Calculated properties

## SrLaFeSnO<sub>6</sub> (No. 7), neutral O vacancy defect (site 4 of 6), periodic cell with 40 atoms
HSE06 results
remark: not the ground state
theoretical largest spacing between adjacent energy levels near the Fermi level: 1.942 eV
theoretical HOMO-LUMO energy gap ΔE<sub>HL</sub>: 1.942 eV
net spin magnetisation per cell: 20 μ_B
maximum site-projected spin moment: 4.140 μ_B

## RuNiCuAl<sub>2</sub> (No. 107)
PET-OMat-S (machine-learned potential) results
incompressibility: 162 GPa

## Ga<sub>7</sub>P<sub>6</sub>Sb (No. 160), neutral Sb-on-Ga antisite (site 4 of 7), periodic cell with 42 atoms
r²SCAN results
average nearest-neighbor outward relaxation at the defect site: 0.273 Å
maximum change in position of a host atom: 0.321 Å

## BaIrCu (C2/m), (100) surface, 10.6 Å film
r2SCAN+SOC results
remark: doubtful: it includes the strain energy of another functional's geometry
surface energy per unit area: 0.63 J m⁻²

## Sc<sub>3</sub>InGaN<sub>5</sub> (No. 44), (010) slab, 4.5 Å thin film
PBEsol results
electron affinity (EA): 2.97 eV

## BeCdSnSiP4 (I-4)
PBEsol+D3 results
theoretical band gap: 0.68 eV

## ordered Cd<sub>0.75</sub>Zn<sub>0.25</sub>S (No. 160), (11-20) slab, 10.1 Å thin film
HISS results
theoretical min. direct gap: 3.151 eV

## MgFe<sub>2</sub> (No. 194), (10-10) slab, 4.1 Å thin film
r2SCAN+rVV10 results
near-Fermi-level density of states (DOS, window half-width ≈ 0.2 eV): 0.792 states/eV per atom
spin polarisation in the vicinity of the Fermi level: -62.50 %
maximum site-projected spin moment: 3.017 μ_B